Computed values

| compound | symmetry | case | functional | remark | surface energy [J/m²] |
|---|---|---|---|---|---|
| (012)-oriented LaAg10Al2 surface | Fmmm | - | r2SCAN meta-GGA | - | 1.05 |
| (132)-oriented HgCd4Te5 surface | I-4 | - | r2SCAN+rVV10 | - | 0.35 |
| (100)-oriented Ba2Tm2Zn8O13 surface | Cm | - | r2SCAN meta-GGA | may be polar | 1.06 |
| (100)-oriented SrSnGeO5 surface | C2/c | - | r2SCAN meta-GGA | - | 0.70 |
| (11-1)-oriented Ca2TbRuO6 surface | P2_1/c | - | r2SCAN meta-GGA | - | 1.27 |
| (101)-oriented Na2HgF6 surface | Pnnm | - | r2SCAN meta-GGA | - | 0.15 |
| (001)-oriented Zr6Tc5Au surface | Immm | - | r2SCAN meta-GGA | - | 2.16 |
| Sc2RuAl3 | P63/mmc | (11-20) surface | r2SCAN meta-GGA | - | 1.64 |
| (001)-oriented CuGa3As2Se2 surface | P-4m2 | - | r2SCAN meta-GGA | - | 0.34 |
| (0001)-oriented Y10In3Bi3 surface | P-62m | - | r2SCAN+rVV10 | - | 0.99 |
| (21-30)-oriented Hf5BSb3 surface | P6_3/mcm | - | r2SCAN meta-GGA | - | 1.23 |
| TbInO3 | P63cm | (21-30) surface | r2SCAN meta-GGA | - | 1.17 |